Computed values

With transition-state theory on r2SCAN+rVV10, we obtain for dicobalt hexacarbonyl tert-butylacetylene adsorbed on a full inhibitor layer of butanethiol (bound by BuSH → C4H9S* + ½ H2; 5.6 per nm²), less one molecule per cell, on bare TiN(100) surface (1.78 nm² supercell, gas pressure 10 Pa) (remark: not checked against measurements; its electronic state is in doubt; the reference layer relaxed to a lower form; with estimated vibrations) a lg θ<sub>eq</sub> for molecular adsorption at 250 °C, with no reactions considered of -10.1.